First-principles data

Formula	Symmetry	Functional	Result
Sc2TaCo3	Cmmm	G₀W₀@r2SCAN	inelastic lifetime τ of 2 eV electrons in the G0W0 approximation 8.5 fs; electron λ_inel (2 eV, G₀W₀) 1.9 nm; electron λ_inel (5 eV, G₀W₀) 0.6 nm; G0W0 hole lifetime at 2 eV 9.9 fs; inelastic mean free path (IMFP) of 2 eV holes from G₀W₀ 1.4 nm
LiHfAu4	C2/m	DFT-r2SCAN	modulus of rigidity (G) 38 GPa; elastic modulus 103 GPa